formula, space group, case, functional, result
Li6VO5Cl, F-43m, "ion: Li, by: vacancy, directions: 3", "a search for hops corrected in HSE06 (with a learned potential, which alone relaxed some or all structures)", Li vacancy migration barrier for 3D diffusion (HSE06) 0.28 eV
CdGa2SiAs4, "I-42m, No. 121", -, r2SCAN meta-GGA, density ρ 5.15 g/cc; formation energy with respect to competing phases 11 meV/atom; E_coh 3.18 eV atom⁻¹
calcium bismuth sulfide (Ca6Bi2S3), "C2/m, No. 12", -, r²SCAN+rVV10, formation energy from the elements -1.7 eV atom⁻¹
Na2LiCN2, "P4/nmm, No. 129", -, "r²SCAN+rVV10, harmonic", "minimum optical phonon frequency at q = 0 (r2SCAN, imaginary given as negative) -32 cm⁻¹; highest q = 0 phonon frequency from the analytic part of the r2SCAN dynamical matrix 2151 cm⁻¹; softest cell-doubling zone-boundary phonon in r2SCAN (imaginary frequencies given as negative) -29 cm⁻¹; r2SCAN imaginary soft-mode frequency (most negative value, 0 if none) -32 cm⁻¹; highest r2SCAN phonon frequency 2151 cm⁻¹"
Zn12InHfTi4O7N11, "Pc, No. 7", -, r2SCAN meta-GGA, B_0 147 GPa
CsCo3O6, P63/mcm, -, r2SCAN meta-GGA, density ρ 4.69 g/cc; formation energy with respect to competing phases -15 meV/atom; E_coh 4.57 eV atom⁻¹
Hf2BN, P-6m2, -, r2SCAN meta-GGA, average volume per atom 12 Å^3/atom
Hf2Zr5B4N4(01-15) surface, "R-3m, No. 166", -, DFT (PBEsol), electron work function 3.3 eV
Pd6SiTe2(10-10) surface, "P-62m, No. 189", -, RPBE, H adsorption energy (RPBE) 0.00 eV
intermetallic Ni24Ru3OsZn4, "Amm2, No. 38", -, r2SCAN meta-GGA, formation energy from the elements 0.0 eV atom⁻¹
TaVO5, P4/n, -, r²SCAN+U, density ρ 5.70 g/cc; formation energy with respect to competing phases 25 meV/atom
KBaRh3PtBi4, "P1, No. 1", -, r²SCAN+rVV10, formation energy from the elements -0.4 eV atom⁻¹